First-principles data

formula, case, functional, remark, result
interstitial C at the L1_2 Al3Sc Σ5 (210)[001] symmetric tilt grain boundary, 2.68 solute atoms/nm², LAK + Landauer transport, the same calculation in r2SCAN missed its lab check on pure metals' clean boundaries, added area-specific resistance vs. the undoped boundary 0.91 fΩ m²; specific resistance (resistance × area) 2.48 fΩ m²; mean electron reflection probability 58.8 %; area-normalized Landauer conductance 0.2369 ×10¹⁵ S/m²
Sn substituting for Al at the Σ5 (310)[001] symmetric tilt grain boundary in CsCl-type RuAl, 1.18 solute atoms per nm², r²SCAN + Landauer transport, this method missed its lab check on pure metals' clean boundaries; may not be converged, added area-specific resistance vs. the undoped boundary 0.080 fΩ m²; specific resistance (resistance × area) 2.48 fΩ m²; mean electron reflection probability 76.4 %; area-normalized Landauer conductance 0.3084 ×10¹⁵ S/m²
N at the (11-21)[1-100] symmetric tilt boundary in hexagonal close-packed Ru, "interstitially segregated, 2.39 solute atoms per square nanometre", PBEsol + Landauer transport, the same calculation in r2SCAN missed its lab check on pure metals' clean boundaries; may not be converged, added area-specific resistance vs. the undoped boundary 0.108 fΩ m²; specific resistance (resistance × area) 0.506 fΩ m²; mean electron reflection probability 44.1 %; area-normalized Landauer conductance 0.8719 ×10¹⁵ S/m²
O interstitial at the asymmetric Σ23 (5 -14 3)/(-5 -13 6) grain boundary in bcc Mo (40.5° misorientation), "rank 73 among 86 sites, lowest MLIP energy first, solute density 0.66 nm⁻²", PBEsol + Landauer transport, the same calculation in r2SCAN missed its lab check on pure metals' clean boundaries; it moved off that site as it relaxed, added area-specific resistance vs. the undoped boundary 0.073 fΩ m²; specific resistance (resistance × area) 0.965 fΩ m²; mean electron reflection probability for incidence from the (5 -14 3) grain 55.0 %; mean electron reflection probability for incidence from the (-5 -13 6) grain 54.5 %; area-normalized Landauer conductance 0.5679 ×10¹⁵ S/m²
Cl at the Σ9 symmetric tilt GB in fcc Cu with boundary plane (114) and tilt axis [1-10], "substitutional at Cu site, 0.92 solute atoms/nm²", r²SCAN + Landauer transport, this method missed its lab check on pure metals' clean boundaries; a lower structure may exist; may not be converged; the boundary changed form in its last relaxation, added area-specific resistance vs. the undoped boundary 0.13 fΩ m²; specific resistance (resistance × area) 0.248 fΩ m²; mean electron reflection probability 21.9 %; area-normalized Landauer conductance 0.8843 ×10¹⁵ S/m²
Σ3 (111)[1-10] symmetric tilt grain boundary of CsCl-structured NiAl with substitutional Cu on Al sites, 7.04 solute atoms/nm², LAK + Landauer transport, the same calculation in r2SCAN missed its lab check on pure metals' clean boundaries; the solute hardly binds there; the solute's site lies off the boundary plane; may not be converged, added area-specific resistance vs. the undoped boundary 0.36 fΩ m²; specific resistance (resistance × area) 1.08 fΩ m²; mean electron reflection probability 53.8 %; area-normalized Landauer conductance 0.4987 ×10¹⁵ S/m²
interstitial O at the (211) twin boundary in θ-CuAl2, 2.71 solute atoms/nm², LAK + Landauer transport, the same calculation in r2SCAN missed its lab check on pure metals' clean boundaries; may include another fault beside the boundary; may not be converged, added area-specific resistance vs. the undoped boundary 0.085 fΩ m²; specific resistance (resistance × area) 1.03 fΩ m²; mean electron reflection probability 49.0 %; area-normalized Landauer conductance 0.4749 ×10¹⁵ S/m²
P at the Σ9 (221)[1-10] symmetric tilt grain boundary in fcc Rh, "interstitial, 2.31 solute atoms per nm²", LAK + Landauer transport, the same calculation in r2SCAN missed its lab check on pure metals' clean boundaries; may not be converged, added area-specific resistance vs. the undoped boundary 0.079 fΩ m²; specific resistance (resistance × area) 0.476 fΩ m²; mean electron reflection probability 52.0 %; area-normalized Landauer conductance 1.092 ×10¹⁵ S/m²